Calculated properties

PbCrF$_6$ (space group #148), on the lattice of CaCrF6
functional: r²SCAN
remark: doubtful: the cell isn't fully relaxed
largest spin moment on one atom: 1.726 μB